Calculated properties

Task: estimate the r2SCAN+rVV10 result for the reaction FC6H4NH2 → C6H5FN* + H* (by C-H scission) on W (110), bare (in-plane cell area 1.13 nm²).
Answer: Bader charge of the reacting W atom at the transition state 0.33 e, Bader charge of the reacting C atom at the transition state -0.46 e and Bader charge of the reacting H atom at the transition state -0.13 e

Q: What does r2SCAN ΔSCF give for an O atom (bonded to 3 Al at 1.83 to 1.91 Å and 1 Mo at 2.23 Å; 2.2 Å into the amorphous Al2O3 from the electrode's outer plane) in a stack of amorphous Al2O3 layer contacted on both sides by Mo(110) (remark: atoms' shifts narrowly missed their lab check; one small model of the interface; the stack has a lower, rebuilt form; the shift's zero is unsure by a few tenths of an eV)?
A: The core-level shift (CLS) of O 1s from its mean binding energy in amorphous Al2O3 between 3 and 5.5 Å from the metal is -0.14 eV.

Q: What does DFT-r2SCAN give for an In atom (bonded to 5 O; 3.23 Å from the defect) at an O vacancy holding one H (charge -1; as H on metal; the missing O was bonded to 2 In and 1 Zn; nearest metals Ga at 1.1 Å, Zn at 1.8 Å, Zn at 2.0 Å, In at 3.3 Å and Zn at 3.4 Å) in amorphous oxide with a metal composition of In:Ga:Zn = 3:1:1 (remark: not checked against measurements; a learned potential made the glass; it may ionize in a larger cell; metals trap two of the electrons, and in HSE06 such forms are almost never as stable as charge +1; without the cell's charged background, about 0.2 eV higher per unit of positive charge; with the core hole its sign may differ)?
A: The initial-state In 1s core-level binding energy shift relative to the In average in the defect-free film is 0.05 eV and the In 1s binding energy shift in the initial-state approximation, relative to the same atom without the defect is 0.27 eV.

Task: estimate the HSE06-D3(BJ)//r2SCAN+rVV10 result for the reaction Hf(NO3)4 → Hf(NO3)3* + NO3* (with one of the surface's OH pulled off it and onto the Hf) on amorphous Ta2O5 with 4.7 OH per nm² (1.27 nm² cell) (remark: r2SCAN+rVV10 missed its lab check on barriers; one patch of a glass that a learned potential made; the slab has a lower form).
Answer: activation barrier from the adsorbed state 1.42 eV and ΔE_TS (vs. separated reactants) -1.07 eV

Task: estimate the rev-vdW-DF2//r2SCAN+rVV10 result for an inhibitor layer of (diethylamino)trimethylsilane (bound by SiMe3(NEt2) + H* → SiC3H9* + C4H11N) on amorphous Al2O3 with 7.2 OH per nm² (1.11 nm² cell) (remark: r2SCAN+rVV10 missed its lab check on layers' densities and losses; one patch of a glass that a learned potential made; the slab has a lower form; this layer may not form).
Answer: saturation packing density, limited by available sites or by a loss of over 0.5 eV in energy gain relative to the first molecule 2.7 molecules per nm²

Q: What does r2SCAN+rVV10 give for antipolar Pbca ZrO2 co-doped with 6.25% Gd and 6.25% Ga on the cation sublattice and charge-compensated by 3.12% vacancies on the O sublattice (cell and ions relaxed to zero stress, single Zr28Gd2Ga2O62 SQS cell)?
A: The average AIM (Bader) charge of Gd is 2.20 e, the average AIM (Bader) charge of Zr is 2.68 e, the average AIM (Bader) charge of Ga is 2.01 e and the average AIM (Bader) charge of O is -1.35 e.

Q: What does HISS give for Ga_Si-C_i in diamond cubic silicon (M_tot = 0 μ_B at q = +1, M_tot = 1 μ_B at q = 0, metastable state at q = +1) (remark: one charge would lose its carrier to a band; such barriers missed their lab check, and real ones can be far lower)?
A: The classical hole capture barrier at charge 0 from the configuration coordinate diagram is 0.07 eV and the nonradiative hole capture barrier in the Marcus approximation, charge state 0 before capture is 0.07 eV.

Task: estimate the transition-state theory on optB88-vdW//r2SCAN+rVV10 result for MoO2Cl2 adsorbed on a full inhibitor layer of aniline (bound by aniline → C6H6N* + ½ H2; 2.6 per nm²) on Mo (110), bare (A = 1.54 nm², P = 10 Pa) (remark: not checked against measurements; the adsorbed precursor is ionized, so this holds only at about one per cell; with estimated vibrations).
Answer: common logarithm of the fraction of sites occupied by the intact molecule at equilibrium at 400 °C, disregarding reactions -4.7

Task: estimate the transition-state theory on r2SCAN+rVV10 result for the reaction O-WF5* + H → O-WF4* + HF (ligand's removal by a hydrogen atom; following O-H* + WF6 → O-WF5* + HF; the grafted W is bonded to one O of the surface) on α-cristobalite SiO2(101) with a single-silanol surface concentration of 4.9 × 10¹⁴ cm⁻² (A_cell = 1.63 nm²) (remark: not checked against measurements).
Answer: log10 of the barrier-crossing rate in s⁻¹ per vacant site from the gas phase at 100 °C and 1 Torr 0.9, log10 of the barrier-crossing rate in s⁻¹ per vacant site from the gas phase at 200 °C and 1 Torr 1.9, log10 of the barrier-crossing rate in s⁻¹ per vacant site from the gas phase at 300 °C and 1 Torr 2.6 and log10 of the barrier-crossing rate in s⁻¹ per vacant site from the gas phase at 400 °C and 1 Torr 3.0

Q: What does B2GP-PLYP-D3(BJ)//ωB97X-D3(BJ) give for the gas-phase dissociative ionization e⁻ + AlH2(NMe2) → AlH(NMe2) + H⁺ + 2 e⁻ (remark: not checked against measurements)?
A: The thermochemical threshold at 0 K is 17.15 eV.

Task: estimate the ωB97M-V/SMD//B3LYP-D4 result for the aqueous cleavage of the Ge-O bond of Ge(OH)3-OGeH3 (a cluster model of GeO2) by water (3 further explicit waters, in pure water, associative path) (remark: this method missed its lab check; the change with temperature is unreliable).
Answer: effective activation Gibbs energy at 80 °C (maximum rise above the lowest preceding minimum, reactants included) 77.6 kJ/mol, common logarithm of the transition-state theory (TST) rate per bond per second in pure water at 80 °C 1.4, effective activation Gibbs energy at 160 °C (maximum rise above the lowest preceding minimum, reactants included) 93.9 kJ/mol and common logarithm of the transition-state theory (TST) rate per bond per second in pure water at 160 °C 1.6

Task: estimate the ωB97M-V//ωB97X-D3(BJ) result for the gas-phase ion-pair formation e⁻ + Hf(NHMe)4 → Hf(NHMe)3⁺ + NHMe⁻ + e⁻ (remark: not checked against measurements).
Answer: thermochemical threshold at 0 K 9.34 eV

Task: estimate the r2SCAN on r2SCAN+rVV10 geometries result for an isolated AlN(11-20) slab of 10 cation planes built from the P6_3mc wurtzite phase (after adsorption of 3 HF per 27 Å² on each of the two surfaces) (remark: not checked against measurements; sensitive to the arrangement of H).
Answer: magnitude of the vacuum-level step across the film 0.01 eV

Q: What does HSE06 on r2SCAN+rVV10 geometries give for monolayer GaSe-type AlS on a polar monolayer of CuInP2S6 (√3×√3 on 1×1 cells, rotated by 30°, the polar layer strained to fit, as the polar layer's dipole switches from away from GaSe-type AlS to toward it) (remark: not checked against measurements)?
A: The change in the valence band offset (GaSe-type AlS's edge minus the polar layer's) is -0.531 eV, the change in the conduction band offset (GaSe-type AlS's edge minus the polar layer's) is -0.677 eV and the change in the mean electrostatic potential at GaSe-type AlS's atoms relative to the polar layer's is 0.582 V.

Task: estimate the r2SCAN+rVV10 result for Bi on O's site in free-standing monolayer BiOCl (remark: the same atoms are lower as another defect; one charge is never the lowest in HSE06 (negative U); such values missed their lab check).
Answer: trap level E_t − E_v (+/0) 2.06 eV, trap depth E_c − E_t (+/0) 1.14 eV, position of the +1/0 defect transition level relative to E_vac -5.65 eV, trap level E_t − E_v (0/-) 1.88 eV, trap depth E_c − E_t (0/-) 1.32 eV and position of the 0/-1 defect transition level relative to E_vac -5.83 eV

Q: What does HSE06 on r2SCAN+rVV10 geometries give for Hf0.5Zr0.5O2 in the polar orthorhombic Pca2_1 structure with Y replacing 6.25% and Ti replacing 3.12% of the cations, charge-balanced by vacancies on 1.56% of the O sites (σ = 0, one Zr15Hf14Y2TiO63 SQS supercell, coherent polarization reversal with polar/spacer layer exchange) (remark: not checked against measurements)?
A: The switching barrier E_b is 34.3 meV per formula unit.

Q: What does PBEsol on r2SCAN geometries give for I replacing Te at the coherent twin interface with (111) twin plane in cadmium telluride (space group F-43m) (rotation-type twin, total supercell charge +1) (remark: not checked against measurements)?
A: The dopant segregation energy at the site closest to the fault plane, taken from the side of the polar fault with the lower dopant energy, negative values meaning segregation is favored is -0.007 eV.

Task: estimate the scalar-relativistic LDA result for an isolated pair of neutral Be and Zr atoms (lowest electronic state found, relative to the separate atoms) (remark: not checked against measurements).
Answer: energy relative to the separated atoms at R = 1.4 Å 4.411 eV, energy relative to the separated atoms at R = 1.5 Å 2.711 eV, energy relative to the separated atoms at R = 1.6 Å 1.494 eV, energy relative to the separated atoms at R = 1.8 Å -0.033 eV, energy relative to the separated atoms at R = 2 Å -0.975 eV and energy relative to the separated atoms at R = 2.2 Å -1.470 eV

Q: What does harmonic transition-state theory on optB88-vdW//rev-vdW-DF2 give for the reaction Mo((CH3)3CN)2(N(CH3)2)2* → Mo((CH3)3CN)2(CH3NCH2)(N(CH3)2)* + H* on Si-terminated hexagonal MoSi2(10-11) (remark: the same calculation in rev-vdW-DF2 missed its lab check on barriers; further bonds break past the saddle)?
A: The log10(k_f/s⁻¹) at 200 °C is 2.5, the log10(k_f/s⁻¹) at 300 °C is 4.4, the log10(k_f/s⁻¹) at 400 °C is 5.7, the log10 of the backward rate constant in site⁻¹ s⁻¹ at 300 °C and unit coverages is -1.6 and the log10 of the reactive uptake coefficient per gas-surface collision at T = 300 °C is -0.2.

Task: estimate the PBEsol ΔSCF on r2SCAN geometries result for N on Se's site next to interstitial H in 2H-WSe2 (space group P63/mmc) (2H polytype, at the measured lattice, charge 0, atom: Se with 3 W at 2.52 to 2.54 Å, 3.2 Å from the defect) (remark: such values missed their lab check, which had only other elements).
Answer: Se 3d BE shift vs. pristine crystal -0.04 eV

Q: What does RPBE//rev-vdW-DF2 give for the reaction Ru(C2H5)Cp(CO)2* → Ru(CH3CH)Cp(CO)2* + H* on Ru(0001) precovered with 10.1 O per nm² (slab cell with a surface area of 1.59 nm²) (remark: the barrier may be too high, as the path starts above the reactants' lowest state)?
A: The apparent activation energy relative to the gas-phase reactant is 3.05 eV and the transition-state destabilization relative to the clean surface, both energies referenced to the gas (positive = less stable) is 2.93 eV.

Task: estimate the r2SCAN with half a core hole result for an O atom (neighbours Ga at 1.90 Å (which has 4 O), In at 2.24 Å (5 O), In at 2.25 Å (6 O), In at 2.37 Å (5 O)) in glassy InGaZnO4 (quenched structure 3, no defects, broadening of 1 eV, energy axis shifted so the ZnO peak matches experiment) (remark: such values missed their lab check; a learned potential made the glass).
Answer: X-ray absorption onset E_onset at the O K edge (0.25 Mb criterion) 531.77 eV, O K-edge XAS intensity-weighted average energy (IWAE, 528–548 eV) 538.35 eV, O K-edge NEXAFS peak position (1st of 3) 534.0 eV, hν at the 2nd of 3 O K-edge absorption maxima 538.5 eV and position of the 3rd of 3 oxygen K-edge X-ray absorption peaks 545.6 eV

Q: What does r2SCAN-D4/SMD//B3LYP-D4 with 12 explicit outer waters give for the aqueous equilibrium [Ca(H2O)8]²⁺ + HO2⁻ ⇌ [Ca(HO2)(H2O)6]⁺ + 2 H2O (ligand, in any protonation state: peroxide) (remark: the same calculation in ωB97M-V/SMD missed its lab check; the method's mean absolute error on like measurements is 1.9 log units)?
A: The decadic logarithm of the complexation constant at 25 °C is 3.3.

Q: What does DFT-r2SCAN give for a Zn atom (bonded to 4 O; 3.70 Å from the defect) at an O vacancy holding one H (charge +1; as H on metal; the missing O was bonded to 2 Ga and 2 Zn; nearest metals Ga at 1.9 Å, Zn at 2.1 Å, Zn at 2.5 Å, Ga at 3.0 Å and Zn at 3.1 Å) in amorphous oxide with a metal composition of In:Ga:Zn = 1:3:6 (remark: such values missed their lab check; a learned potential made the glass)?
A: The QCC C_Q for Zn-67 is -12.2 MHz and the quadrupolar asymmetry parameter η_Q is 0.69.

Task: estimate the r2SCAN ΔSCF on r2SCAN+rVV10 geometries result for a surface Ti atom (bonded to 4 O, and to 2 F of the adsorbate; 0.6 Å below the adsorbate-free surface's top heavy atom) beside reacted F2 (split into 2 × F (on Ti)) on pristine (101) facet of anatase TiO2 (adsorbate coverage of 0.86 per nm²) (remark: its lab check passed, but had no case like this; other products may be lower; less sure, as electrons probably drifted into a level that the hole pulls down; less sure for a transition metal in a compound).
Answer: XPS chemical shift of Ti 2p3/2 from the substrate component 0.60 eV and final-state contribution to the Ti 2p3/2 core-level shift relative to the substrate peak 0.34 eV

Task: estimate the PBE0-D3(BJ)//ωB97X-D3(BJ) result for the gas-phase dissociative ionization e⁻ + Si(nPr)Cl3 → SiCl3 + nPr⁺ (rearranged) + 2 e⁻ (remark: not checked against measurements).
Answer: thermochemical threshold at 0 K 10.92 eV

Q: What does PBEsol on HSE06 geometries give for N_O in monoclinic gallium oxide (charge state 0, total spin 1/2, O site with CN = 3 (avg. O–Ga 1.87 Å), point group ≈ Cs)?
A: The net unpaired spin on all gallium atoms combined is -0.01 electrons, the net unpaired spin on all nitrogen atoms combined is 0.80 electrons and the net unpaired spin on all oxygen atoms combined is 0.21 electrons.

Q: What does optB88-vdW//rev-vdW-DF2 give for C2 adsorbed on Si-terminated NbSi2(10-12) (remark: the same calculation in rev-vdW-DF2 missed its lab check)?
A: The energy of formation from CH4(g) and H2(g) is 3.26 eV.

Q: What does RPBE give for F-doped Σ11 (113)[1-10] symmetric tilt grain boundary in fcc Ir (solute coverage of one atom per 0.86 nm²) (remark: only its sign in r2SCAN was checked against measurements)?
A: The change in ideal work of separation per segregant atom, Rice-Wang thermodynamic model, segregant at its most favourable site on either fracture surface (negative if embrittling) is -3.75 eV.

Q: What does ωB97M-V without VV10//ωB97X-D3(BJ) give for gaseous GaMe2(OSiH3) (name: dimethyl(siloxo)gallium)?
A: The permanent dipole moment (PDM) is 2.38 D.

Q: What does HSE06 on r2SCAN geometries give for glide on (10-10) with slip vector 1/3[-12-10] in gallium phosphide (space group P63mc) (d = 2.22 Å between the atomic planes on either side of the cut) (remark: not checked against measurements)?
A: The unstable stacking fault energy γ_usf with in-plane relaxation also allowed is 1330 mJ/m².

Q: What does CCSD(T)//ωB97X-D3(BJ) give for the gas-phase dissociative ionization e⁻ + tBuF → CH3CF(CH2)CH3⁺ (rearranged) + H + 2 e⁻ (parent molecule: tert-butyl fluoride)?
A: The thermochemical threshold at 0 K is 11.41 eV.